DFT results

Formula & Space group & Functional & Field gradient Vzz (Li) [×10²¹ V/m²] & Field gradient's asymmetry (Li) & Quadrupole coupling size (Li) [MHz] & Highest NQR line (Li) [MHz] & Field gradient Vzz (Hf) [×10²¹ V/m²] & Field gradient's asymmetry (Hf) \\
\hline
monoclinic LiHfF5 & C2/c & r2SCAN & -0.09 & 0.39 & 0.087 & 0.045 & 34.6 & 0.12 \\